Computed values

Compound, Space group, Functional, Calculated VBM–CBM gap [eV], experimental value
rhombohedral LaGaO3, R-3c, HSE06, 5.5, "LaGaO3 (orthorhombic perovskite, Pnma): band gap 4.4 eV"
MgZn2Te3, Cc, HSE06, 2.5, -
orthorhombic YBiSe3, Pnma, HSE06+D3, 1.9, -
monoclinic KHg(OCN)3, P21/c, r²SCAN+rVV10, 3.7, -